Relaxed structures from a DFT study of a single Al adatom on Al(111) with Ti in a quarter of its top layer

They can include metastable forms and reference structures, such as a clean host or a free molecule. Learned potentials proposed many of the starting structures, and made any amorphous part.

A clean slab (Al60Ti4), relaxed in r2SCAN+rVV10 with the first 32 atoms held:
64
Lattice="11.284 0 0 5.642 9.7722 0 0 0 22.4" pbc="T T F"
Al 1.411 0.814 2
Al 4.232 0.814 2
Al 7.053 0.814 2
Al 9.874 0.814 2
Al 2.821 3.257 2
Al 5.642 3.257 2
Al 8.463 3.257 2
Al 11.284 3.257 2
Al 4.232 5.701 2
Al 7.053 5.701 2
Al 9.874 5.701 2
Al 12.695 5.701 2
Al 5.642 8.144 2
Al 8.463 8.144 2
Al 11.284 8.144 2
Al 14.105 8.144 2
Al 2.821 1.629 4.303
Al 5.642 1.629 4.303
Al 8.463 1.629 4.303
Al 11.284 1.629 4.303
Al 4.232 4.072 4.303
Al 7.053 4.072 4.303
Al 9.874 4.072 4.303
Al 12.695 4.072 4.303
Al 5.642 6.515 4.303
Al 8.463 6.515 4.303
Al 11.284 6.515 4.303
Al 14.105 6.515 4.303
Al 7.053 8.958 4.303
Al 9.874 8.958 4.303
Al 12.695 8.958 4.303
Al 15.515 8.958 4.303
Al 4.231 2.443 6.633
Al 7.053 2.449 6.552
Al 9.873 2.443 6.633
Al 12.695 2.449 6.552
Al 5.647 4.883 6.552
Al 8.458 4.883 6.552
Al 11.289 4.883 6.552
Al 14.1 4.883 6.552
Al 7.053 7.329 6.633
Al 9.874 7.335 6.552
Al 12.695 7.329 6.633
Al 15.516 7.335 6.552
Al 8.468 9.769 6.552
Al 11.279 9.769 6.552
Al 14.11 9.769 6.552
Al 16.921 9.769 6.552
Ti 1.411 0.814 8.711
Ti 7.053 0.814 8.711
Ti 4.232 5.701 8.711
Ti 9.874 5.701 8.711
Al 4.232 0.812 8.989
Al 9.874 0.812 8.989
Al 2.819 3.259 8.989
Al 5.644 3.259 8.989
Al 8.461 3.259 8.989
Al 11.286 3.259 8.989
Al 7.053 5.699 8.989
Al 12.695 5.699 8.989
Al 5.64 8.145 8.989
Al 8.465 8.145 8.989
Al 11.282 8.145 8.989
Al 14.107 8.145 8.989

A clean slab (Al60Ti4), relaxed in PBEsol with the first 32 atoms held:
64
Lattice="11.3542 0 0 5.6771 9.833 0 0 0 22.5393" pbc="T T F"
Al 1.419 0.819 2.012
Al 4.258 0.819 2.012
Al 7.096 0.819 2.012
Al 9.935 0.819 2.012
Al 2.839 3.278 2.012
Al 5.677 3.278 2.012
Al 8.516 3.278 2.012
Al 11.354 3.278 2.012
Al 4.258 5.736 2.012
Al 7.096 5.736 2.012
Al 9.935 5.736 2.012
Al 12.774 5.736 2.012
Al 5.677 8.194 2.012
Al 8.516 8.194 2.012
Al 11.354 8.194 2.012
Al 14.193 8.194 2.012
Al 2.838 1.639 4.33
Al 5.677 1.639 4.33
Al 8.516 1.639 4.33
Al 11.354 1.639 4.33
Al 4.258 4.097 4.33
Al 7.096 4.097 4.33
Al 9.935 4.097 4.33
Al 12.774 4.097 4.33
Al 5.677 6.555 4.33
Al 8.516 6.555 4.33
Al 11.354 6.555 4.33
Al 14.193 6.555 4.33
Al 7.096 9.014 4.33
Al 9.935 9.014 4.33
Al 12.774 9.014 4.33
Al 15.612 9.014 4.33
Al -0.001 -0.001 6.59
Al 2.84 -0.001 6.59
Al 5.676 -0.001 6.59
Al 8.517 -0.001 6.59
Al 1.419 2.459 6.59
Al 4.258 2.458 6.65
Al 7.096 2.459 6.59
Al 9.935 2.458 6.65
Al 2.837 4.916 6.59
Al 5.678 4.916 6.59
Al 8.515 4.916 6.59
Al 11.355 4.916 6.59
Al 4.258 7.376 6.59
Al 7.096 7.375 6.65
Al 9.935 7.376 6.59
Al 12.774 7.375 6.65
Ti 1.419 0.819 8.744
Ti 7.096 0.819 8.744
Ti 4.258 5.736 8.744
Ti 9.935 5.736 8.744
Al 4.258 0.819 9.023
Al 9.935 0.819 9.023
Al 2.838 3.278 9.023
Al 5.678 3.278 9.023
Al 8.515 3.278 9.023
Al 11.355 3.278 9.023
Al 7.096 5.735 9.023
Al 12.774 5.735 9.023
Al 5.676 8.195 9.023
Al 8.516 8.195 9.023
Al 11.353 8.195 9.023
Al 14.194 8.195 9.023

A clean slab (Al60Ti4), relaxed in RPBE with the first 32 atoms held:
64
Lattice="11.4993 0 0 5.7497 9.9587 0 0 0 22.8274" pbc="T T F"
Al 1.437 0.83 2.038
Al 4.312 0.83 2.038
Al 7.187 0.83 2.038
Al 10.062 0.83 2.038
Al 2.875 3.32 2.038
Al 5.75 3.32 2.038
Al 8.625 3.32 2.038
Al 11.499 3.32 2.038
Al 4.312 5.809 2.038
Al 7.187 5.809 2.038
Al 10.062 5.809 2.038
Al 12.937 5.809 2.038
Al 5.75 8.299 2.038
Al 8.624 8.299 2.038
Al 11.499 8.299 2.038
Al 14.374 8.299 2.038
Al 2.875 1.66 4.385
Al 5.75 1.66 4.385
Al 8.625 1.66 4.385
Al 11.499 1.66 4.385
Al 4.312 4.149 4.385
Al 7.187 4.149 4.385
Al 10.062 4.149 4.385
Al 12.937 4.149 4.385
Al 5.75 6.639 4.385
Al 8.624 6.639 4.385
Al 11.499 6.639 4.385
Al 14.374 6.639 4.385
Al 7.187 9.129 4.385
Al 10.062 9.129 4.385
Al 12.937 9.129 4.385
Al 15.812 9.129 4.385
Al -0.001 0 6.67
Al 2.875 0 6.67
Al 5.749 0 6.67
Al 8.625 0 6.67
Al 1.437 2.49 6.67
Al 4.312 2.49 6.727
Al 7.187 2.49 6.67
Al 10.062 2.49 6.727
Al 2.874 4.979 6.67
Al 5.75 4.979 6.67
Al 8.624 4.979 6.67
Al 11.5 4.979 6.67
Al 4.312 7.47 6.67
Al 7.187 7.469 6.727
Al 10.062 7.47 6.67
Al 12.937 7.469 6.727
Ti 1.437 0.83 8.867
Ti 7.187 0.83 8.867
Ti 4.312 5.809 8.867
Ti 10.062 5.809 8.867
Al 4.312 0.83 9.137
Al 10.062 0.83 9.137
Al 2.875 3.32 9.137
Al 5.75 3.32 9.137
Al 8.625 3.32 9.137
Al 11.499 3.32 9.137
Al 7.187 5.809 9.137
Al 12.937 5.809 9.137
Al 5.75 8.299 9.137
Al 8.624 8.299 9.137
Al 11.499 8.299 9.137
Al 14.374 8.299 9.137
